DFT (r2SCAN) predicts that cubic Ti4Os2O in #227 has a density ρ of 10.00 g cm⁻³, a cohesive energy per atom of 6.58 eV per atom and a total density of states (TDOS) at EF of 0.585 per eV per atom. learned potential, on a structure that it relaxed and DFT didn't predicts that the (1 0 0) surface plane of tetragonal Ni5BeGa2B2 in #127 (slab: large) has a H adsorption energy from a machine-learned potential (geometry optimized with that potential, not DFT) of -0.60 eV, a CO adsorption energy from a machine learning potential (structure relaxed with that potential, not DFT) of -1.22 eV and a machine-learning force field (MLFF) ΔE_ads(H) − ΔE_ads(CO) after MLFF relaxation with no DFT refinement of 0.62 eV. DFT (r2SCAN) gives triclinic MoSn15Ge31Si16As in #1 (remark: the magnetic order is undecided) a magnetic moment per atom of 0.0 μB per atom. DFT (r2SCAN) gives the (1 0 0) surface plane of monoclinic NaYBr4 in #13 an ionization potential of 7.7 eV. DFT (r2SCAN) gives CrTi2N3 in I4/mmm a volume per atom of 9 Å³/atom. RPBE predicts that the (1 3 1) surface plane of monoclinic Ti6CN5 in #12 (remark: on (131), N next to Ti, H to N) has a RPBE dissociative adsorption energy of NH3 (adjacent fragments) of 0.49 eV. DFT (PBEsol) predicts that the (1 0 1) surface plane of orthorhombic Sc6Ta5Re3N16 in #38 has a surface energy σ of 2.5 J/m^2. DFT (r2SCAN) predicts that ScCu14Al in P4/mmm has a magnetic moment per atom of 0.0 μB per atom. DFT (r2SCAN) predicts that LaAsN2 in P21/c has a volume per atom of 16 Å³/atom. derived from HSE06, and from the study of doping limits (r2SCAN+rVV10, against HSE06's band edges) predicts that tetragonal NaInGeSe4 in #82 has a Fermi energy range ΔEF between the two doping limits of 0.94 eV. r2SCAN+rVV10 gives the (01-15) surface plane of rhombohedral LaCu3S3 in #167 a surface energy σ of 0.7 J/m^2. r2SCAN+rVV10 predicts that monoclinic CsRbNi12In14 in #10 has a calculated energy band gap of 0.0 eV.